{"compound": "Co₂FeSi", "space_group": "#225", "system": "transition: Curie", "measured": "Curie temperature 1100 K (VSM)", "method": "r²SCAN linear response, Monte Carlo", "linear-response Curie temperature TC [K]": 1583}